DFT results

ωB97M-V//ωB97X-D3(BJ) predicts that dissociative electron ionisation of an isolated CuF(OH) molecule giving neutral Cu(OH), F⁺ and 2 outgoing electrons (remark: not checked against measurements; the double hybrid and the other functionals disagree) has a thermochemical onset at 0 K of 21.29 eV.
DD-RSH-CAM gives substitutional copper on the boron site in zinc-blende boron phosphide (space group F-43m) a nearest-neighbor Cu-P distance (charge state -2) of 2.10 Å and an off-centre displacement of the Cu atom at charge -2 of 0.02 Å.